Computed values

HfTiPd₂W₂ (No. 44) by HSE06 → average DOS within approximately ±0.2 eV of the Fermi level 0.527 states/eV per atom
Mg₂HgZn₃S₆ (No. 156) by PET-OMat-S (machine-learned potential) (remark: without LO-TO splitting) → maximum zone-center phonon frequency (no LO-TO splitting) 379 cm-1